Simulation summary

crystal & space group & system & method & remark & result \\
\hline
NbTa₃C₄ & R-3m & (0001) plane strained biaxially by -1.5% & PET-MAD-S 1.6 (machine-learned potential) & - & elastic strain energy 5.397 meV/atom; average in-plane stress (tensile positive) -5.375 GPa \\
alpha-quartz-type beryllium fluoride & - & (0001) plane strained biaxially by +0.75% & MACE-MPA-0+D3(BJ) (machine-learned potential) & - & elastic strain energy 0.245 meV/atom; average in-plane stress (tensile positive) 0.444 GPa \\
NiPtCoCu & Pmmm & (100) plane strained biaxially by +1.5% & DFT-PBE & doubtful: it includes the strain energy of another functional's geometry & elastic strain energy -12.13 meV/atom \\
CaNa₂OF₂ & P4/mmm & [001] axis strained uniaxially by +0.5% & DFT-PBE & - & elastic strain energy 0.170 meV/atom; axial stress under uniaxial loading (tensile positive) 0.636 GPa \\
TlCsF₃ & Fm-3m & +1.6% biaxial strain in (110), no Poisson relaxation & PET-OMAD-S (machine-learned potential) & - & elastic strain energy 2.378 meV/atom; average in-plane stress (tensile positive) 1.064 GPa \\
GeBi₂Te₄ & - & 2D slab, biaxial strain ε_∥ = +0.8% & MACE-MPA-0 (machine-learned potential) & - & elastic strain energy 0.816 meV/atom; mean in-plane 2D stress (positive = tensile) 0.687 N/m \\
GaInPAs & R3m & uniaxially strained by +1.5% along [0001], zero transverse strain & GFN1-xTB (tight binding) & - & elastic strain energy 2.009 meV/atom; axial stress under uniaxial loading (tensile positive) 1.744 GPa \\
IGZO & R3m & [11-20] axis strained uniaxially by -1% & DFT-PBEsol & - & elastic strain energy 0.592 meV/atom; axial stress under uniaxial loading (tensile positive) -1.612 GPa \\